We ran vdW-DF2 on B2NP (P-6m2, hexagonal) and found that its mean electron effective mass is 0.19 electron masses.
When Fe3CoPdCu intermetallic (Amm2, orthorhombic) is calculated with EAM (force field), the shear modulus (Hill average) is 41.18 GPa and the Young's modulus (Hill average) is 112.5 GPa.
We ran r²SCAN+rVV10 on SnZnSe2 (tin zinc selenide) (P-6m2, hexagonal) and found that its volume is 30.4 Å³ per atom.
When Ga2Al3P2As3 (Imm2, orthorhombic) is calculated with revPBE+D3(BJ), the volume is 21.3 Å³ per atom.
We ran MACE-MPA-0 (machine-learned potential) on Fe3Co2Ni7 (Amm2) (remark: without LO-TO splitting) and found that its highest zone-center phonon frequency is 259 cm⁻¹.
We ran PET-OMAD-S+D3(BJ) (machine-learned potential) on HfNCl (R-3m, rhombohedral) ((0001)-plane biaxial strain: +0.8%) and found that its energy relative to the unstrained cell is 1.810 meV/atom and its mean in-plane stress, positive in tension is 2.213 GPa.
When Na2TiMoO6 (R3) (-1.5% biaxial strain in the (0001) plane) is calculated with HSEsol, the computed smallest direct gap is 3.351 eV.
When Mg2Zn3O5 (Cm) (-2.4% biaxial strain in the (001) plane) is calculated with r2SCAN, the longest distance from O to its first shell of neighbours is 1.976 Å and the strain normal to the (001) plane is 3.048 %.
We ran PBEsol on K2TaVO6 (potassium tantalum vanadium oxide) (Fm-3m, cubic) and found that its birefringence (extraordinary less ordinary index) is 0.000.
We ran PBE+D3(BJ) on Zn5SSe2Te2 (R3m) (-1.2% uniaxial strain along [11-20]) (remark: doubtful: the gap is so narrow that the bands may be inverted) and found that its hole mass (harmonic mean over directions) is 0.177 m_e.
We ran PBEsol on SrTiO3 (strontium titanium oxide) (Amm2, orthorhombic) and found that its mean electronic relative permittivity is 6.234 and its long-wavelength refractive index (mean over directions) is 2.497. Experiment gives SrTiO3 (Pm-3m) an electronic permittivity of 6.2 (from n squared) and a refractive index of 2.409 (single crystal, at 589 nm, Verneuil boule).
When PbSiO3 (Pm-3m, cubic) (lattice fixed to that of PbGeO3) is calculated with HSEsol, the computed band gap is 2.10 eV.